DFT-PBEsol gives a supported W_6 cluster on bare m-WO3(001) (most stable configuration found, no reaction with the surface) (remark: the same calculation in r2SCAN+rVV10 missed its lab check; includes a change of depth between the clusters; rests on an intact structure that is metastable against reacting with the surface) an energy required to break up into separate 4- and 2-atom clusters on the surface of -0.02 eV.
r2SCAN+rVV10 gives Co_6/Si(100)-p(2×2), clean, asymmetric dimers (most stable configuration found, no reaction with the surface) (remark: this method missed its lab check; an atom lies within the surface; a larger cell may hold a lower, longer shape; rests on an intact structure that is metastable against reacting with the surface; its magnetic state differs between methods) an energy required to break up into separate 4- and 2-atom clusters on the surface of 1.09 eV.